Calculated properties

According to SCAN, ZnSnO3 (zinc metastannate) (space group R3c) (remark: doubtful: it includes the strain energy of another functional's geometry) has an energy relative to the R32 structure of -29.18 meV/atom.